4H-SiC (space group P63mc), Ge–C complex (GeSi–CSi), 4H polytype, charge 0, Cs symmetry, atom: the defect's C, with 4 C as neighbours; r2SCAN; Einstein frequency along the stiffest axis (all other atoms fixed): 708 cm⁻¹; single-atom vibrational frequency along the axis of intermediate stiffness with all other atoms frozen: 693 cm⁻¹; single-atom vibrational frequency in the softest direction with all other atoms frozen: 687 cm⁻¹
monoclinic HfO2, S–C complex (SO–CO), charge +1, at a 3-fold site of O, C1 symmetry, atom: the defect's S, with 1 C, 4 Hf and 5 O as neighbours; r2SCAN; Einstein frequency along the stiffest axis (all other atoms fixed): 499 cm⁻¹; single-atom vibrational frequency along the axis of intermediate stiffness with all other atoms frozen: 302 cm⁻¹; single-atom vibrational frequency in the softest direction with all other atoms frozen: 259 cm⁻¹
β-Si3N4 (space group P63/m), C on Si's site next to P on Si's site, charge -3, C1 symmetry, atom: the defect's P, with 3 N and 1 C as neighbours; r2SCAN (remark: the defect has a further local mode, which wasn't calculated; further local modes may be missing); Einstein frequency along the stiffest axis (all other atoms fixed): 778 cm⁻¹; single-atom vibrational frequency along the axis of intermediate stiffness with all other atoms frozen: 600 cm⁻¹; single-atom vibrational frequency in the softest direction with all other atoms frozen: 503 cm⁻¹
α-quartz SiO2 (space group P3221), N–Mg complex (NO–MgSi), charge -1, C1 symmetry, atom: the defect's N, with 1 Si and 1 Mg as neighbours; RPBE at r2SCAN's lattice; Einstein frequency along the stiffest axis (all other atoms fixed): 727 cm⁻¹
Si, Sb–C complex (SbSi–CSi), charge 0, C3v symmetry, atom: the defect's C, with 3 Si as neighbours; r2SCAN; Einstein frequency along the stiffest axis (all other atoms fixed): 628 cm⁻¹; single-atom vibrational frequency along the axis of intermediate stiffness with all other atoms frozen: 617 cm⁻¹; single-atom vibrational frequency in the softest direction with all other atoms frozen: 275 cm⁻¹